With HSE06@PBE, we obtain for monoclinic SnSiO4 [P21] (external pressure of 1.5 GPa) a computed band gap of 4.06 eV.
Calculations on LiMn8O16 [P1] with PBE+U yield a largest spin moment on one atom of 3.910 μB.